Simulation summary

Within hybrid DFT (HSE06), Co incorporated on the Mn sublattice (Co_{Mn}) in Pt7Mn (I4/mmm) (1-in-4 replacement) is found to have an average DOS within approximately ±0.4 eV of the Fermi level of 0.652 states/eV per atom, a spin polarization near the Fermi level of -20.88 %, a total spin magnetic moment of the cell of 7.485 μB and a largest atomic spin magnetic moment of 4.514 μB.

Ta incorporated on the vanadium sublattice (Ta_{V}) in H2VO3 (C2/c) (12.5% Ta substitution) was studied in HSE06+D3(BJ), where its theoretical E_LUMO − E_HOMO equals 0.000 eV, its total spin magnetic moment of the cell equals 8 μB and its largest atomic spin magnetic moment equals 1.144 μB.

Within MACE-MPA-0 (machine-learned potential), a neutral Se monovacancy (V_{Se}) in a sheet of MgCaP2Se6 (vs. pure elements, 30 atoms/cell) is found to have an E_form of 1.13 eV.

A neutral C monovacancy (V_{C}) in Nb2Hf2CN3 (P2/m) (vs. pure elements, 32 atoms/cell) was studied in r2SCAN+SOC (remark: doubtful: it includes the strain energy of another functional's geometry), where its E_form equals 1.53 eV.